Simulation summary

BiCsSe<sub>2</sub> [R3m]; DFT-PBEsol; volume per atom: 33 Å3/atom
ZnCdSeTe [Pmm2]; PBEsol+D3(BJ)+U; volume per atom: 27 Å3/atom